Q: What does r²SCAN+U give for Sr2CoO4 (I4/mmm) (remark: has imaginary modes)?
A: The min. phonon freq. (imag. as negative) is -266 cm^-1.

Task: estimate the DFT (r2SCAN) result for CaSiF6 (Fm-3m) (remark: has imaginary modes).
Answer: min. phonon freq. (imag. as negative) -34 cm^-1, upper limit of the phonon spectrum 836 cm^-1 and frequency of the highest longitudinal optical (LO) mode at the Γ point 836 cm^-1

Task: estimate the DFT (r2SCAN) result for LuTa3O9 (P21/m) (remark: has imaginary modes).
Answer: min. phonon freq. (imag. as negative) -28 cm^-1 and upper limit of the phonon spectrum 961 cm^-1

Q: What does DFT (r2SCAN) give for wadeite (K<sub>2</sub>ZrSi<sub>3</sub>O<sub>9</sub>) (remark: has imaginary modes)?
A: The min. phonon freq. (imag. as negative) is -26 cm^-1 and the upper limit of the phonon spectrum is 1156 cm^-1.